MgSiO3 (Pbca) by r²SCAN → static dielectric constant 6.9; vs measured: static permittivity = 8.23 (enstatite)
double perovskite Sm2NiMnO6 by r2SCAN+U and HSE06 → static dielectric constant 17.0
C12H12F4O8Zn (P-1, no. 2) by r2SCAN and r2SCAN+rVV10 → static dielectric constant 3.5
ZrGeTeSe3 (Cmc2_1, no. 36) by r2SCAN and r2SCAN+rVV10 → static dielectric constant 13.8
AgPt2Se3 (P-3m1) by r²SCAN → static dielectric constant 29.2
C2H12F6N2O6P2U2 (P-1, no. 2) by r2SCAN+rVV10 and HSE06 → static dielectric constant 8.7
CaLaFeMoO6 (Pc, no. 7) by r2SCAN+U and HSE06 → static dielectric constant 30.8
MgMnGe2O6 (C2/c, no. 15) by r2SCAN+U and HSE06 → static dielectric constant 8.9